1. TaRh2Al, thin (110)-oriented layer, ~10 Å thick, outermost Al replaced by In: N12 work function 4.18 eV
2. Ba2Ca2Sn2AsP3 [Cm]: MACE-MPA-0 (machine-learned potential) shear modulus (Hill average) 17.95 GPa, Young's modulus (Hill average) 46.64 GPa, highest zone-centre vibration of the computed cell 242.4 cm⁻¹, energy of mixing from BaCaSnAs2 and BaCaSnP2 in the Cmc21 structure 7.857 meV/atom, Poisson's ratio (Hill average) 0.299, longitudinal speed of sound in a polycrystal 3.809 km/s
3. UAs2 (uranium diarsenide) [Pnma, #62]: GGA-PBEsol density of states within about 0.4 eV of the Fermi level 1.877 states/eV per atom, spin polarisation near the Fermi level 76.75 %, largest spin moment on one atom 1.710 μB [experimental value: UAs2 (P4/nmm): ordered moment = 1.6 μB (for U, 4.2 K)]
4. Zr2NiAsP [P63/mmc, #194], (11-20) surface, 5.7 Å thin film: HSE12 density of states within about 0.2 eV of the Fermi level 0.359 states/eV per atom
5. CaZn [Pm-3m, #221], (110) surface, 15.3 Å thin film: SevenNet-0 (machine-learned potential) surface energy 0.49 J/m2
6. half-Heusler TiRhSb [F-43m, #216], Ta substitutional on Ti, 1 out of 8: HSE computed widest gap near the Fermi level 1.411 eV, computed gap between filled and empty levels 0.000 eV
7. HfZrS2Se2 [P21/m, #11], ultrathin sheet, 4-layer: r2SCAN+D3(BJ) computed smallest direct gap 1.033 eV
8. KLi2AsBr6 [R-3]: PET-OMAD-S (machine-learned potential) bulk modulus 13 GPa
9. Y5Ge3O [P63/mcm, #193], Sc substitutional on Y (8-fold site), 1 out of 20: r2SCAN+SOC density of states within about 0.4 eV of the Fermi level 0.389 states/eV per atom
10. Pb4SnS5 [I4/m, #87]: HSE volume 26.2 Å³/atom
11. Ag2Al [P2/m], Li substituting for Ag (next to 10 Ag and 2 Al), 1 in 16: r2SCAN+SOC (remark: doubtful) density of states within about 0.4 eV of the Fermi level 0.251 states/eV per atom
12. CsRbPdH4 [I-4m2, #119]: HSE shear modulus (Hill average) 5.40 GPa, Young's modulus (Hill average) 14.16 GPa, energy of mixing from Rb2PdH4 and Cs2PdH4 in the I4/mmm structure 6.287 meV/atom, Poisson's ratio (Hill average) 0.310, longitudinal speed of sound in a polycrystal 2.440 km/s, transverse speed of sound in a polycrystal 1.280 km/s